First-principles data

| Compound | Space group | System | Theory | Remark | Result |
|---|---|---|---|---|---|
| amorphous In-Ga-Zn oxide (In:Ga:Zn = 5:1:6) | - | hydroxyl's O at interstitial H (charge +1) | r²SCAN with half a core hole | such values missed their lab check; a learned potential made the glass; some sites aren't minima in HSE06; some sites include a lasting rearrangement of the glass | O K-edge XAS onset energy averaged over 30 sites (at a cross section of 0.25 Mb, broadened by 1 eV, aligned to the experimental ZnO peak) 533.30 eV; lowest site-resolved O K-edge NEXAFS onset (30 sites, threshold of 0.25 Mb, spectra broadened by 1 eV and calibrated to the experimental peak of ZnO) 532.36 eV; highest site-resolved O K-edge NEXAFS onset (30 sites, threshold of 0.25 Mb, spectra broadened by 1 eV and calibrated to the experimental peak of ZnO) 534.36 eV; standard deviation (1σ) of the O K-edge absorption onset over 30 sites 0.48 eV; average O K-edge NEXAFS onset energy (11 sites each bonded to 2 In and 1 Zn, 0.25 Mb cross-section criterion, 1 eV broadening, aligned using the experimental ZnO peak) 533.23 eV; site-averaged O K-edge XANES onset energy (7 sites with 3 In nearest neighbors, 0.25 Mb cross-section criterion, 1 eV broadening, energy scale aligned with the measured ZnO peak) 533.20 eV |
| amorphous oxide of In and Ga in the atomic ratio 1:2 | - | O atom (bonded to 1 In and 2 Ga; 3.38 Å from the defect) at an O vacancy (charge 0; the missing O was bonded to 2 In and 1 Ga; nearest metals Ga at 1.4 Å, In at 2.1 Å, In at 2.5 Å, Ga at 2.9 Å and Ga at 3.3 Å) | r2SCAN | such values missed their lab check; a learned potential made the glass; the sign means little, as η is near 1 | ¹⁷O quadrupole coupling constant (C_Q) 5.22 MHz; asymmetry parameter η of the electric field gradient tensor 0.92 |
| α-quartz germanium oxide | - | defect pair of substitutional hafnium on the germanium site and substitutional fluorine on the oxygen site, net charge +1 e | r2SCAN | - | Bader charge of one O atom 4.8 Å from the defect center -1.24 e; Bader charge of one O atom 6.1 Å from the defect center -1.24 e |
| MgO | Fm-3m | Pb on Mg's site, net spin 0 μB at charge +2 and 1 μB at charge +1 | DD-r²SCAN | such values missed their lab check | Eem for electron capture at q = +2 (vertical, if radiative) 2.87 eV; vertical defect-to-conduction-band transition energy, initial charge +1 6.04 eV; vertical photoluminescence energy for hole capture at charge +1 2.58 eV; vertical valence-band-to-defect transition energy, initial charge +2 5.75 eV |